First-principles data

formula; symmetry; system; theory; remark; result
Rh6MnCr; No. 123; -; PET-OMat-S (machine-learned potential); -; volume 13.6 Å³ per atom
Cu2TeCl6; No. 148; 2D form, 2 layers; mBEEF; -; electron affinity 4.40 eV
CuAu-ordered InCuS2; No. 115; Cd on the In site, 1 in 8; r²SCAN+rVV10; -; substitution energy 0.38 eV
GaNb(101) slab; No. 141; 10.7 Å film; DFT (r2SCAN); -; surface energy 2.42 J/m²
Sn2Ti2Sc2O; No. 139; -; MACE-MPA-0 (machine-learned potential); -; "elastic constant C44 38.74 GPa; Poisson's ratio (Hill average) 0.279; longitudinal speed of sound in a polycrystal 5.398 km/s; transverse speed of sound in a polycrystal 2.988 km/s; elastic Debye temperature 371.2 K"
AuKCl2(11-20) slab; No. 194; 12.4 Å film; MS1; doubtful: it includes the strain energy of another functional's geometry; surface energy 0.10 J/m²
NbHf2Al4C6; No. 166; -; r²SCAN+SOC; -; density of states within about 0.4 eV of the Fermi level 0.174 states/eV per atom
AgYMg2; No. 63; neutral B interstitial defect, 32-atom cell, from the pure elements; MACE-MPA-0 (machine-learned potential); -; defect formation energy 1.17 eV
ScSeS(110) slab; No. 2; 11.5 Å film; HISS; -; calculated smallest direct gap 2.691 eV
Fe4Co3PtNi2; Amm2; (010) surface, 7.2 Å film; hybrid DFT (HSE06); doubtful: it includes the strain energy of another functional's geometry; surface energy 1.94 J/m²
MgCa4(001) slab; No. 114; 11.5 Å film; HISS; -; density of states within about 0.2 eV of the Fermi level 0.776 states/eV per atom
HgPbBaO2Br2; No. 8; -; DFT (r2SCAN); -; "lattice constant a 12.02 Å; lattice constant b 4.154 Å; lattice constant c 8.375 Å"